r2SCAN run on Rh1 V6 W1 in Cmmm finished: interband ε2 (3 eV) = 24, interband ε2 (5 eV) = 12
r2SCAN run on Al2 Au1 Ca1 Zn1 in Imm2 finished: plasma frequency = 6.27 eV, rms Fermi velocity = 8.81 ×10⁵ m/s, resistivity times mean free path = 11.3 ×10⁻¹⁶ Ω m², lowest plasma frequency = 5.84 eV, highest plasma frequency = 6.54 eV, resistivity times mean free path along best axis = 10.5 ×10⁻¹⁶ Ω m²
r2SCAN+rVV10 run on Li2 Si1 Te4 Zn1 in I-4 finished: mean Bader basin volume (Li) = 4.1 Å³, mean Bader basin volume (Zn) = 17.0 Å³, mean Bader basin volume (Si) = 16.1 Å³, mean Bader basin volume (Te) = 47.3 Å³
r2SCAN run on Ca8 Ge1 In2 in C2/m finished: volume = 32 Å³/atom
r2SCAN run on Ag7SiF12 in R-3 finished: mean Bader basin volume (Ag) = 18.3 Å³, mean Bader basin volume (Si) = 2.3 Å³, mean Bader basin volume (F) = 13.3 Å³
r2SCAN run on Au2 Ga1 in P21/m finished: energy of formation = -0.2 eV/atom
r2SCAN run on La4Zn3Si5 in P-6m2 finished: states at the Fermi level per eV per atom of its element (La 5d) = 1.02, states at the Fermi level per eV per atom of its element (La 4f) = 0.077, states at the Fermi level per eV per atom of its element (Zn 3d) = 0.014, states at the Fermi level per eV per atom of its element (Si 3p) = 0.15
r2SCAN run on Ba1 Ho2 O5 Zn1 in Pnma finished: distance to the next valence band = 0.00 eV